Task: estimate the ωB97M-V//ωB97X-D3(BJ) result for gaseous Ni(OH)(dmamp) (name: (1-dimethylamino-2-methyl-2-propoxo)(hydroxo)nickel) (remark: spin-contaminated).
Answer: change in the cation's energy on relaxing from the neutral's geometry -0.57 eV

Q: What does r2SCAN give for a Zn atom (bonded to 4 O; 2.29 Å from the defect) at interstitial H (charge -1; as H on metal; nearest metals In at 1.9 Å, In at 2.0 Å, Zn at 2.3 Å, Zn at 2.8 Å and In at 3.2 Å) in amorphous In-Ga-Zn-O (In:Ga:Zn = 3:1:2) (remark: such values missed their lab check; a learned potential made the glass; usually not the lowest form at this charge)?
A: The quadrupole coupling C_Q of ⁶⁷Zn is 17.2 MHz and the field-gradient asymmetry η is 0.68.

Q: What does r2SCAN on HSE06 geometries give for Rh on Si's site in β-Si3N4 [P63/m] (charge -1, spin 1, about C1 symmetry, nucleus: Si with 4 N at 1.66 to 1.76 Å, 2.91 Å from the atom with the most spin)?
A: The net spin on the atom (in its Voronoi cell) is 0.018 electrons.

Task: estimate the optB88-vdW//rev-vdW-DF2 result for the elementary step CH3CH2OH* → CH3CH2O* + H* on Cl-covered Mo(110) with 8.9 preadsorbed Cl atoms per nm² (surface cell area 1.12 nm²) (remark: not checked against measurements; the layer rearranges into a higher form than its reference, and a lower one may exist).
Answer: reaction energy (each species adsorbed separately) -0.51 eV

Task: estimate the r2SCAN ΔSCF on r2SCAN+rVV10 geometries result for a surface Si atom (bonded to Cl and 2 Si, and to F of the adsorbate; 1.9 Å below the adsorbate-free surface's top heavy atom; one of 2 alike) beside reacted SF4 (split into F2S (with no bond to the surface) and 2 × F (on Si)) on 2×1-reconstructed Si(100) slab with both atoms of every dimer singly Cl-terminated (θ = 0.85 nm⁻²) (remark: its lab check passed, but had no case like this; other products may be lower).
Answer: core-level Si 2p3/2 binding energy (from the vacuum level of the adsorbate-free surface, calibrated to one measured line) 106.94 eV, core-level Si 2p3/2 binding-energy shift (relative to the substrate's own line) 2.02 eV, initial-state part of the Si 2p3/2 shift (relative to the substrate's own line) 1.35 eV and final-state (screening) part of the Si 2p3/2 shift (relative to the substrate's own line) 0.67 eV

Task: estimate the r2SCAN result for a Zr atom occupying an Ir lattice site (Zr_Ir) in tetragonal Ir1 O2 [P42/mnm, No. 136].
Answer: Bader charge of Zr 2.70 e, magnetic moment of Zr 0 μB, relaxation volume 6.7 Å³ and shortest Zr-O distance 2.04 Å

Task: estimate the r2SCAN+rVV10 result for a single Pt adatom on Cu(110) under 3% of biaxial tension.
Answer: distance to the nearest Cu atom (at the easiest hop's saddle) 2.39 Å, height above the clean surface's outermost atom (at the easiest hop's saddle) 1.13 Å, Bader charge (at the easiest hop's saddle) -0.59 e and magnitude of its Hirshfeld spin moment (at the easiest hop's saddle) 0.00 μB

Q: What does transition-state theory on r2SCAN+rVV10 give for the reaction Ge-Ge + H2S → Ge-SH + H-Ge of one molecule with one Ge-Ge bond in amorphous GeSe network (one site selected for a low-lying transition state, d(Ge–Ge) = 2.6 Å, attacked Ge with 2 Se and 1 Ge neighbors, leaving Ge with 2 Se and 2 Ge, ∠ at the latter = 103°, 110° and 127° from this bond) (remark: not checked against measurements; a learned potential made the glass; other bonds change too; may be several orders of magnitude too high; includes a lasting rearrangement of the glass; no tunnelling or back reaction)?
A: The log10 of the rate per bond in s⁻¹ (in equilibrium with the gas at 1 bar, 25 °C) is -9.7.